Calculated properties

When ordered Hf0.125Zr0.625Ti0.25 (space group Immm) is calculated with r2SCAN, the reflectivity for light of wavelength 450 nm is 57 %, the reflectivity for light of wavelength 550 nm is 58 %, the reflectivity for light of wavelength 633 nm is 60 % and the reflectivity for light of wavelength 650 nm is 61 %.
We ran r2SCAN on Fe4Rh (space group C2/m) and found that its V/N is 12.5 Å^3/atom.
We ran r2SCAN on La5YSn3 (space group P63/mcm) and found that its enthalpy of formation is -0.70 eV per atom.
We ran r2SCAN on SmRhSi3 (space group I4mm) and found that its nearest-neighbour Rh–Si distance is 2.34 angstrom and its nearest-neighbour Sm–Si distance is 3.08 angstrom.
We ran r2SCAN on Zr5Rh6In (space group Immm) and found that its ρλ along the worst axis is 23.7 ×10⁻¹⁶ Ω m².
When CaIn6Sn (space group P4/mmm) is calculated with r2SCAN, the absorption cross section per particle volume (C_abs/V) for a small sphere immersed in water, 400 to 700 nm is 6.6 μm²/μm³ and the absorption cross section per particle volume (C_abs/V) for a small sphere immersed in water, 700 to 1350 nm is 1.5 μm²/μm³.
When ordered RhGe0.5Si0.5 (space group P21/m) is calculated with r2SCAN, the bulk modulus is 187 GPa.
When C19H15BiO4S (space group P-1) is calculated with r²SCAN+rVV10, the enthalpy of formation is -0.12 eV per atom.